DFT results

Crystal	Symmetry	System	Functional	Remark	Substitution energy [eV]
δ-Pd2Al3	-	substitutional Pb impurity at the Al site (11-fold site), 1 out of 27	r2SCAN+SOC	doubtful: it includes the strain energy of another functional's geometry	1.7
Cu2GeS2Te	Imm2	As substituting for S, 1 in 10	r2SCAN+SOC	doubtful: it includes the strain energy of another functional's geometry	1.2
Mg2Pt3Si	R-3m, rhombohedral	substitutional Pb impurity at the Mg site, 1 out of 8	LAK	doubtful: it includes the strain energy of another functional's geometry	2.3
La2Pd3ZnSn4	C222, orthorhombic	substitutional Sb impurity at the Sn site (site 1 of 3), 1 out of 12	DFT (PBEsol)	-	0.1
Ba4Ru3O10	Cmce	Cl substituting for O (site 1 of 4), 1 in 20	DFT (PBEsol)	doubtful	1.7
Zr4PtGa3	Pmm2, orthorhombic	substitutional Pd impurity at the Pt site, 1 out of 4	BEEF-vdW	-	0.9
In3Te4	R-3m	S substituting for Te (3-fold site), 1 in 16	r2SCAN+D3(BJ)	-	-0.5
AgCu2TiS4	I-42m, tetragonal	substitutional Se impurity at the S site, 1 out of 16	DFT-LDA	doubtful: it includes the strain energy of another functional's geometry	0.5
AgCu4Al3	Pmma	Pb substituting for Ag, 1 in 4	PET-OMat-S (machine-learned potential)	-	1.8
Mo3Al2C	P4132	W substituting for Mo, 1 in 12	r2SCAN meta-GGA	-	0.3
ZnP2O4H4	Pmma	Cl substituting for O (2-fold site), 1 in 16	optB88-vdW	doubtful: it includes the strain energy of another functional's geometry	4.4
NiAs-type NbS	P63/mmc, hexagonal	substitutional N impurity at the S site, 1 out of 18	PET-MAD-S 1.6 (machine-learned potential)	-	0.7
SrMg2Sn4	P-1	Ge substituting for Sn (site 4 of 4), 1 in 16	AM05	doubtful: it includes the strain energy of another functional's geometry	0.1
WAl5	C2/c, monoclinic	substitutional Mo impurity at the W site, 1 out of 6	r2SCAN+SOC	doubtful: it includes the strain energy of another functional's geometry	-0.6
YVO3	Pnma, orthorhombic	substitutional H impurity at the O site (4-fold site), 1 out of 24	DFT (PBEsol)	-	4.7
Ga3AlP3As	Pmm2, orthorhombic	substitutional Zn impurity at the Al site, 1 out of 4	DFT (PBEsol)	-	1.2